Simulation summary

With vdW-DF3-opt1, we obtain for orthorhombic Pb3SiC (space group No. 46) a near-Fermi-level density of states (DOS, window half-width ≈ 0.2 eV) of 0.305 states/eV per atom.

Calculations on γ-MnS (space group No. 186) (under 3 GPa) with WC (remark: not the ground state) yield a near-Fermi-level density of states (DOS, window half-width ≈ 0.2 eV) of 0.746 states/eV per atom, an average v_F of 2.322 10⁵ m/s and a spin polarisation in the vicinity of the Fermi level of -38.90 %.

With LDA, we obtain for rhombohedral Ti2Se3 (titanium selenide) (space group No. 166) (uniaxially strained by +2% along [11-20], zero transverse strain) a near-Fermi-level density of states (DOS, window half-width ≈ 0.2 eV) of 0.868 states/eV per atom.

Calculations on tetragonal SrCd6As2 (strontium cadmium arsenide) (space group No. 123) (under 3 GPa) with OFR2 (remark: doubtful) yield a near-Fermi-level density of states (DOS, window half-width ≈ 0.2 eV) of 0.381 states/eV per atom.

Calculations on trigonal Nb2Mn intermetallic (space group No. 164) with LDA (VWN) yield a near-Fermi-level density of states (DOS, window half-width ≈ 0.2 eV) of 0.768 states/eV per atom.

With r²SCAN, we obtain for orthorhombic Ti5VSn2O2 (titanium vanadium tin oxide) (space group No. 38) (under 9 GPa) a near-Fermi-level density of states (DOS, window half-width ≈ 0.2 eV) of 0.623 states/eV per atom.

Calculations on hexagonal TaCu5 intermetallic (space group No. 189) with r²SCAN yield a near-Fermi-level density of states (DOS, window half-width ≈ 0.2 eV) of 0.399 states/eV per atom.

Calculations on tetragonal V3B2 (vanadium boride) (space group No. 127) (-1.6% biaxial strain parallel to (001)) with SCAN yield a near-Fermi-level density of states (DOS, window half-width ≈ 0.2 eV) of 0.307 states/eV per atom.

With r2SCAN+D3(BJ), we obtain for PdNb2Se6 (space group C2/m) (+1.5% biaxial strain in the (100) plane, other dimensions held) a near-Fermi-level density of states (DOS, window half-width ≈ 0.2 eV) of 0.545 states/eV per atom, a strain energy of 3.297 meV atom⁻¹ and an average of the two in-plane principal stresses (tension taken as positive) of 1.669 GPa.

With AM05, we obtain for hexagonal Ti6MnSb2 (titanium manganese antimonide) (space group No. 189) a near-Fermi-level density of states (DOS, window half-width ≈ 0.2 eV) of 1.139 states/eV per atom.

With LDA+U, we obtain for tetragonal LaNd2SnO (lanthanum neodymium tin oxide) (space group No. 123) (+1% biaxial strain parallel to (001)) (remark: doubtful) a near-Fermi-level density of states (DOS, window half-width ≈ 0.2 eV) of 0.902 states/eV per atom.

With GGA-PBEsol, we obtain for tetragonal IrPd3Ge2Si2 (space group No. 99) a near-Fermi-level density of states (DOS, window half-width ≈ 0.2 eV) of 0.206 states/eV per atom.

With GGA-PBEsol, we obtain for cubic Ta3Ag intermetallic (space group No. 223) a near-Fermi-level density of states (DOS, window half-width ≈ 0.2 eV) of 1.428 states/eV per atom.

Calculations on monoclinic W3Mo2Ru3 intermetallic (space group No. 6) (under 15 GPa) with r²SCAN yield a near-Fermi-level density of states (DOS, window half-width ≈ 0.2 eV) of 0.905 states/eV per atom.

With GGA-PBEsol, we obtain for tetragonal Ti2CoCu intermetallic (space group No. 139) a near-Fermi-level density of states (DOS, window half-width ≈ 0.2 eV) of 1.105 states/eV per atom, a spin polarisation in the vicinity of the Fermi level of 1.40 % and a highest spin magnetic moment among all atomic sites of 0.269 μ_B.

With r²SCAN, we obtain for rhombohedral Mn3Pt2Fe3 intermetallic (space group No. 166) (under 1.5 GPa) (remark: not the ground state) a near-Fermi-level density of states (DOS, window half-width ≈ 0.2 eV) of 0.477 states/eV per atom, a spin polarisation in the vicinity of the Fermi level of -46.75 % and a highest spin magnetic moment among all atomic sites of 3.650 μ_B.

With GGA-PBEsol, we obtain for trigonal Rh3NiGa2 intermetallic (space group No. 164) a near-Fermi-level density of states (DOS, window half-width ≈ 0.2 eV) of 0.948 states/eV per atom, a spin polarisation in the vicinity of the Fermi level of -20.68 % and a highest spin magnetic moment among all atomic sites of 0.430 μ_B.

With GGA-PBEsol, we obtain for cubic YAuPd4 intermetallic (space group No. 216) (remark: doubtful) a near-Fermi-level density of states (DOS, window half-width ≈ 0.2 eV) of 0.608 states/eV per atom.

Calculations on monoclinic HfTi2Se6 (hafnium titanium selenide) (space group No. 12) with optPBE-vdW yield a near-Fermi-level density of states (DOS, window half-width ≈ 0.2 eV) of 0.235 states/eV per atom.

Calculations on TaPdTe4 (space group Cm) (+1% biaxial strain in the (100) plane) with r2SCAN+rVV10 yield a near-Fermi-level density of states (DOS, window half-width ≈ 0.2 eV) of 0.529 states/eV per atom, a strain energy of 1.503 meV atom⁻¹ and an average of the two in-plane principal stresses (tension taken as positive) of 0.929 GPa.

With r²SCAN, we obtain for Ni4Cd3Al (space group I4/mmm) (on the lattice of Pd4Cd3Al) a near-Fermi-level density of states (DOS, window half-width ≈ 0.2 eV) of 0.580 states/eV per atom, a modulus of rigidity (Hill average) of 19.84 GPa, a VRH Young's modulus of 53.16 GPa, an elastic stiffness constant C11 of 88.99 GPa, an elastic stiffness constant C12 of 25.36 GPa and an elastic stiffness constant C13 of 51.35 GPa.

With optB88-vdW, we obtain for Rh3Pb2S2 (space group R-3m) (-0.8% biaxial strain in the (0001) plane) a near-Fermi-level density of states (DOS, window half-width ≈ 0.2 eV) of 0.490 states/eV per atom, a strain energy of 1.125 meV atom⁻¹ and an average of the two in-plane principal stresses (tension taken as positive) of -1.452 GPa.

Calculations on Ta4Ge3P (space group R-3m) with r²SCAN yield a near-Fermi-level density of states (DOS, window half-width ≈ 0.2 eV) of 0.347 states/eV per atom.

With GGA-PBEsol, we obtain for Heusler MnNi2Sb (space group Fm-3m) (+2% uniaxial strain along [001], other dimensions held) a near-Fermi-level density of states (DOS, window half-width ≈ 0.2 eV) of 0.566 states/eV per atom, an average v_F of 4.405 10⁵ m/s, a spin polarisation in the vicinity of the Fermi level of -11.47 %, a highest spin magnetic moment among all atomic sites of 3.531 μ_B, a strain energy of 2.347 meV atom⁻¹ and a tension-positive uniaxial stress of 3.039 GPa.